Computed values

[PBE0-1/3] Cd4GeSiO8 (#10): theoretical minimum vertical band gap = 3.926 eV
[r²SCAN+D3(BJ)] germanium disulfide (GeS2) (#205): volumetric mass density = 4.316 g/cm³, mean NN distance = 2.433 Å, a-axis length = 5.948 Å, minimum distance from Ge to any other atom = 2.433 Å; vs experiment: GeS2 (orthorhombic, Fdd2): density 2.94 g/cm³ (single crystal)
[GGA-PBEsol] Ga2Cu3Ni3 (#47): average volume per atom = 11.4 Å3/atom
[vdW-DF2] PdHf4 (#69), lattice parameters set to Ta4Pd values: density of states within about 0.2 eV of the Fermi energy = 1.190 states/eV per atom